Calculated properties

Task: estimate the DFT (PBE) result for a neutral Mg-on-Li antisite defect (Mg_Li) in LiMgH3 (R3c, No. 161) (70 atoms per supercell, pure elements as reference).
Answer: formation enthalpy 2.2 eV

Q: What does r²SCAN+rVV10 give for Si5C3 (P-43m, No. 215)?
A: The average volume per atom is 12 A^3/atom.

Task: estimate the DFT (PBE) result for Cd substituting for Al (Cd_Al) in SrAl2Si2 (P-3m1, No. 164) (1/12 substitution).
Answer: mean density of states in a window of roughly ±0.4 eV centred on EF 0.177 states/eV per atom

Task: estimate the PBE+D3(BJ) result for Bi substituting for Se (Bi_Se) (site 3 of 4) in TaMoSe2Te2 (P1, No. 1) (1/8 substitution).
Answer: mean density of states in a window of roughly ±0.4 eV centred on EF 0.546 states/eV per atom